Crystal & Symmetry & Case & Functional & Remark & Result \\
\hline
Cu3AuSc4 & P4/mmm, tetragonal & - & r2SCAN meta-GGA & - & V/N 17.6 A^3/atom \\
Zr4Si3Ge5 & Cm, monoclinic & - & PET-MAD-S 1.6 (machine-learned potential) & - & V/N 17.8 A^3/atom \\
Au3Ti & Fmmm, orthorhombic & - & BEEF-vdW & - & mean density of states in a window of roughly ±0.4 eV centred on EF 0.822 states/eV per atom \\
Hf4PdCu & P4/mmm & - & HSE06 hybrid DFT & - & calculated energy band gap 0.00 eV \\
Al4PtIr & C2/m, monoclinic & - & MACE-MPA-0 (machine-learned potential) & - & bulk modulus K 178 GPa \\
SnGaTi4N2 & P-6m2, hexagonal & - & HSE06 hybrid DFT & - & calculated energy band gap 0.00 eV \\
Cd2HgZnS3Se & Pm & - & HSE06 hybrid DFT & - & frequency of the highest optical mode at Γ in the computed cell 298.7 cm-1; Cd3ZnS3Se–Hg3ZnS3Se mixing energy (Pm endmembers as reference) 1.645 meV atom⁻¹ \\
CuK2F2Br2 & C2/m, monoclinic & - & r2SCAN meta-GGA & - & ΔEf -2.00 eV/atom \\
MoZr2Ta2P5 & P-6m2, hexagonal & - & PET-OMat-S (machine-learned potential) & - & C44 141.2 GPa; isotropic Poisson ratio (VRH) 0.246; longitudinal sound speed in the polycrystalline material 6.021 km s⁻¹; polycrystalline transverse sound velocity 3.496 km s⁻¹; elastic Debye temperature θD 452.7 K \\
Ag2SrS2 & I4/mmm, tetragonal & - & SevenNet-0 (machine-learned potential) & - & V/N 21.8 A^3/atom \\
Li2MgGeTe4 & I-4 & +2% biaxial strain in the (001) plane, other dimensions held & r2SCAN meta-GGA & - & static dielectric constant 8.5 \\
TiAgAl & P63/mmc & - & vdW-DF3-opt1 & - & ΔEf -0.19 eV/atom \\
Co2Ge (dicobalt germanide) & Fm-3m, cubic & - & HSE06 hybrid DFT & doubtful & V/N 13.0 A^3/atom \\
Zn2Ba2Sb2O & P63/mmc, hexagonal & same cell size and shape as Sr2Zn2Sb2O & r2SCAN meta-GGA & - & average nearest-neighbor distance 2.479 Å; average first-shell bond length around the Ba site 3.119 Å \\
IrRu2CoSc2 & C2/m, monoclinic & - & optB86b-vdW & doubtful: it includes the strain energy of another functional's geometry & Sc2Ru3Ir–Sc2Co3Ir mixing energy (R-3m endmembers as reference) -3.468 meV atom⁻¹ \\
SnZrHfS6 & Cm, monoclinic & (001) biaxial strain, ε = +1% & GW (G0W0 from r²SCAN) & - & calculated minimum direct band gap 2.145 eV \\
CuRh & Pm-3m, cubic & - & r²SCAN+SOC & - & calculated energy band gap 0.00 eV \\
Al2In2N3Sb & Cm, monoclinic & - & r2SCAN meta-GGA & - & V/N 17.2 A^3/atom \\
PdCu5 & R32, rhombohedral & - & r2SCAN meta-GGA & - & mean density of states in a window of roughly ±0.2 eV centred on EF 0.324 states/eV per atom \\
InAlAsP & P2221 & - & r2SCAN meta-GGA & - & calculated minimum direct band gap 1.617 eV \\
Nb2InC MAX phase & P63/mmc & - & MS-PBEl & - & ΔEf -0.49 eV/atom \\
Ga3InN3As & Cm, monoclinic & - & GFN1-xTB (tight binding) & - & shear modulus (VRH average) 35.43 GPa; E_VRH 92.67 GPa; isotropic Poisson ratio (VRH) 0.308; Vickers hardness (empirical model) 5.350 GPa; longitudinal sound speed in the polycrystalline material 4.699 km s⁻¹; polycrystalline transverse sound velocity 2.477 km s⁻¹ \\
zinc-blende nickel mononitride & - & - & r2SCAN meta-GGA & - & V/N 9.8 A^3/atom \\
Zn2Ag4ScYSr2 & C222, orthorhombic & - & HSE06 hybrid DFT & - & V/N 25.3 A^3/atom \\